DFT results

DFT (PBEsol) run on orthorhombic In7P3As3Sb (Imm2, orthorhombic) finished: elastic-constant Debye temperature T_D = 247.3 K
r2SCAN meta-GGA run on monoclinic ordered Cd0.6Mg0.4S0.2Te0.8 (Cm, monoclinic) finished: elastic-constant Debye temperature T_D = 183.3 K
DFT (PBEsol) run on orthorhombic SrCaMgPAs (Cmc21, orthorhombic) finished: elastic-constant Debye temperature T_D = 335.0 K
HSE03 run on monoclinic K4ThO4 (potassium thorium oxide) (C2/m, monoclinic) finished: elastic-constant Debye temperature T_D = 250.9 K
HSE06 hybrid DFT run on Pb3ZnSSe3 (Cm) finished: elastic-constant Debye temperature T_D = 149.0 K
HSE06 hybrid DFT run on La4PTe2S (P2/m) finished: elastic-constant Debye temperature T_D = 270.0 K
r2SCAN meta-GGA run on RbAlAsH (P63mc), on the lattice of RbAlPH finished: elastic-constant Debye temperature T_D = 325.6 K
DFT-LDA run on Ba2PbTe3 (P-3m1) finished: elastic-constant Debye temperature T_D = 179.2 K
HSE06 hybrid DFT run on orthorhombic ordered Hf0.5Ti0.5O2 (Cmmm, orthorhombic), in the unit cell of HfGeO4 finished: elastic-constant Debye temperature T_D = 593.2 K
SevenNet-l3i5+D3(BJ) (machine-learned potential) run on monoclinic Ga3BAs4 (Cm, monoclinic) finished: elastic-constant Debye temperature T_D = 279.4 K
DFT (PBEsol) run on Heusler VCo2Sn finished: elastic-constant Debye temperature T_D = 398.2 K
DFT (PBEsol) run on tetragonal WSi (tungsten silicide) (P4/nmm, tetragonal) finished: elastic-constant Debye temperature T_D = 504.8 K
HSE06 hybrid DFT run on monoclinic La4BiAs2Te (P2/m, monoclinic) finished: elastic-constant Debye temperature T_D = 245.1 K
PET-OMat-S (machine-learned potential) run on monoclinic ordered Ge0.5Si3.5C (Cm, monoclinic) finished: elastic-constant Debye temperature T_D = 650.0 K
DFT (PBEsol) run on trigonal Be3Zn3S4Te2 (P3m1, trigonal) finished: elastic-constant Debye temperature T_D = 371.5 K
r2SCAN meta-GGA run on orthorhombic Au2GaGe2 (gold gallium germanide) (Cmc21, orthorhombic), in the unit cell of Au2GaSn2 finished: elastic-constant Debye temperature T_D = 151.1 K
MACE-MPA-0 (machine-learned potential) run on Re3FeCo4 (I4/mmm) finished: elastic-constant Debye temperature T_D = 457.6 K
r2SCAN meta-GGA run on orthorhombic Hf-Ti-Cu compound HfTiCu (Cmmm, orthorhombic) finished: elastic-constant Debye temperature T_D = 321.2 K
DFT (PBEsol) run on monoclinic silicon dioxide (P21, monoclinic) finished: elastic-constant Debye temperature T_D = 448.1 K; vs experiment: SiO2 (quartz, P3121): Debye temperature = 586 K (single crystal)
DFT (PBEsol) run on tetragonal CdBe4S2Se3 (I-4m2, tetragonal) finished: elastic-constant Debye temperature T_D = 398.1 K
DFT (PBEsol) run on orthorhombic CrMn2AlB4 (chromium manganese aluminum boride) (Pmmm, orthorhombic) finished: elastic-constant Debye temperature T_D = 864.3 K
MACE-MPA-0 (machine-learned potential) run on FeSi2 (C2/m) finished: elastic-constant Debye temperature T_D = 645.0 K; vs experiment: FeSi2 (β, Cmce): Debye temperature = 640 K
HSE06 hybrid DFT run on orthorhombic Ca2CdO3 (calcium cadmium oxide) (Immm, orthorhombic) finished: elastic-constant Debye temperature T_D = 519.2 K
DFT (PBEsol) run on rhombohedral BeZn4S3Se2 (R3m, rhombohedral) finished: elastic-constant Debye temperature T_D = 339.6 K